First-principles data

formula  space group  case  theory  remark  result
zinc-blende GaAs  F-43m  N interstitial defect, lowest-energy structure taken separately for each charge  DFT-HSE06  -  lowest principal value of the elastic dipole (positive if it expands the crystal) (charge 0) -3.3 eV; middle principal value of the elastic dipole (positive if it expands the crystal) (charge 0) 6.5 eV; highest principal value of the elastic dipole (positive if it expands the crystal) (charge 0) 11.7 eV
RuAl(110)-supported Ag_6 cluster (bare support)  -  lowest in energy among the heaped or upright isomers  DFT-PBEsol  -  shortest Ag-Ag distance within the cluster 2.72 Å; shortest distance to a surface Al atom 2.60 Å; net Bader charge on the cluster -0.92 e; net Hirshfeld spin moment on the cluster 0.0 μB; adhesion energy against the free cluster frozen in this shape (positive if bound) 8.60 eV
α-Sb2Te3  -  Fe interstitial defect  r2SCAN+rVV10 with HSE06 band edges  a lower state may be missing; a further charge may be stable; a charge may not be stable; this method missed its lab check  highest stable charge 2 e
Si(110) with adsorbed H covering the rest of the surface  -  band of the symmetric Si-Cl stretch of Cl bonded to Si (one mode per cell) at the reacting site after the step SiHCl3(g) → SiHCl2* + Cl* (at two bonded surface atoms (bare Ge and bare Ge)), cell area 1.3 nm²  r2SCAN+rVV10  the product may have lower forms  mean length of the stretching bonds 2.050 Å; Cartesian force constant between the bond's two atoms (along the bond) 14.7 eV/Å²
wurtzite GaN  P63mc  P–Ca complex (P_N–Ca_Ga), charge 0, spin 1/2, about C3v symmetry, nucleus: Ga with 4 N at 1.91 to 2.01 Å, 5.11 Å from the atom with the most spin, mean of 3 alike  PBEsol on HSE06 geometries  -  quadrupole coupling eQVzz/h of ⁶⁹Ga 13.1 MHz; net spin on the atom (in its Voronoi cell) 0.001 electrons
beta-Ga2O3 (010) (clean surface)  -  surface Ga atom (bonded to 3 O, and to O of the adsorbate; 0.2 Å below the adsorbate-free surface's top heavy atom; one of 2 alike) beside intact adsorbed Mo(CO)6, θ = 0.73 nm⁻²  PBEsol ΔSCF on r2SCAN+rVV10 geometries  its lab check passed, but had no case like this; the surface is metastable, as it has a lower form; its calibration, in a metal, may not carry over  core-level Ga 2p3/2 binding energy (from the vacuum level of the adsorbate-free surface, calibrated to one measured line) 1122.91 eV
alpha-Al2O3  -  Ca–Ca complex (Ca_Al–Ca_Al), charge -1, spin 1/2, about C1 symmetry, nucleus: O with 2 Al at 1.85 to 1.92 Å and 2 Ca at 2.12 to 2.22 Å, with the most spin  DD-PBE0 on HSE06 geometries  -  isotropic ¹⁷O hyperfine coupling a -74.5 MHz; axial ¹⁷O hyperfine coupling b (A∥ = a + 2b) -85.6 MHz; quadrupole coupling eQVzz/h of ¹⁷O -9.20 MHz; net spin on the atom (in its Voronoi cell) 0.524 electrons
amorphous In-Zn oxide (In:Zn = 1:1)  -  O atom (bonded to 2 In and 2 Zn; 2.50 Å from the defect) at an O vacancy holding two H (charge 0; as two H on metals; the missing O was bonded to 3 In and 1 Zn; nearest metals Zn at 1.9 Å, In at 2.1 Å, In at 2.2 Å, In at 2.8 Å and In at 3.0 Å)  DFT-r2SCAN  not checked against measurements; a learned potential made the glass; with the core hole its sign may differ  initial-state O 1s binding-energy shift (relative to its element's mean in the defect-free film) 0.27 eV; initial-state O 1s binding-energy shift (relative to the same atom without the defect) 0.07 eV
formation of acac* and Si(CH3)3* from Si(CH3)3(OC(CH3)(CHC(CH3)(O)))* on the (111) surface of copper  -  acac: acetylacetonate  harmonic transition-state theory on RPBE//rev-vdW-DF2  -  log10 of the backward rate constant in s⁻¹ (300 °C, per site at unit coverages) 1.1; log10 of the reaction probability per collision from the gas (300 °C) -29.4
Ru  P63/mmc  ordered alloy with Te on 1 of 16 Ru sites, neutral Ru15Te cell of symmetry P-6m2, in tension along [0001], other stresses relaxed  RPBE  -  true tensile stress (at 12.5% tensile strain) 29.3 GPa; true tensile stress (at 15% tensile strain) 27.7 GPa
*Mo(NH3)Cl3 → *Mo(HCl)(NH2)Cl2 on β-Mo2N(001) (Mo/N termination)  -  -  harmonic transition-state theory on optB88-vdW//rev-vdW-DF2  the same calculation in rev-vdW-DF2 missed its lab check on barriers; the barrier may be far too high, as the path may not begin at the reactant's lowest pose; only an estimate, as no saddle converged  log10 of the forward rate constant in s⁻¹ (200 °C) -3.3; log10 of the forward rate constant in s⁻¹ (300 °C) -0.5; log10 of the forward rate constant in s⁻¹ (400 °C) 1.5; log10 of the backward rate constant in s⁻¹ (300 °C) 9.5
the reaction Rh(Cp)* → Rh(cyclo[CCHCHCHCH])* + H* on Rh(100)  -  -  r2SCAN+rVV10//rev-vdW-DF2  this method puts whole depositions too far uphill; an adsorbate's ring lies on the surface, and has nearly left its metal  reaction energy (each species adsorbed separately) -0.31 eV
nitrogen ingress at the stepped (211) face of iridium  -  weakest-bound of 7 N adatoms per supercell (9.6 atoms/nm²), from its preferred subsurface site in the top 2.15 Å to its preferred site 2.15 to 4.3 Å below the surface, others still adsorbed  rev-vdW-DF2 + harmonic transition-state theory  not checked against measurements  log10 of the rate constant in s⁻¹ (200 °C) -6.3; log10 of the rate constant in s⁻¹ (300 °C) -2.9; log10 of the rate constant in s⁻¹ (400 °C) -0.5
wurtzite-structure CdS (P6₃mc) with an Ga concentration of 1.2×10²¹ cm⁻³, i.e. 6.25% of the Cd replaced  -  neutral dopant repeated periodically, cell clamped at the dopant-free r2SCAN+rVV10 lattice, SO coupling ignored  LAK on r2SCAN geometries  not checked against measurements; the mass is rough, as the band is strongly mixed  band velocity relative to the undoped band's (corrected for the array's band folding, at the Fermi surface) 1.01
Hf0.5Zr0.5O2 on Si(001) with an interfacial SiO2 layer  -  Zr atom (bonded to 6 O at 1.96 to 2.35 Å; 2.0 Å from the defect's centre; 0.3 Å into the amorphous SiO2 from the SiO2/Hf0.5Zr0.5O2 interface nearest the channel's lower face) at an O vacancy (charge 0; 0.1 Å into the amorphous SiO2 from the SiO2/Hf0.5Zr0.5O2 interface nearest the channel's lower face) in a stack  r2SCAN ΔSCF on HSE06 geometries  atoms' shifts narrowly missed their lab check; one small model of the interface; a final state kept from drawing electrons into an empty level; includes this model's interface dipole  core-level Zr 3d binding-energy shift (relative to the mean line inside the amorphous Hf0.5Zr0.5O2 without the defect) -0.95 eV
zinc-blende Ge0.5Si0.5  -  Rh incorporated on the Ge sublattice, modeled as ordered, uncharged defect, 1 unpaired e⁻  HSE06 (partly with r2SCAN force constants) + T-matrix and Boltzmann transport  the same calculation in r2SCAN missed its lab check; leaves out scattering by the defect's spin or reorientation; rough, as its electronic state depends on the k-points; the real, disordered material conducts heat much less well  threshold defect concentration (lowering the lattice thermal conductivity at 300 K by 10%) 6.1e+17 cm⁻³; threshold defect concentration (lowering the lattice thermal conductivity at 300 K by 50%) 1.7e+19 cm⁻³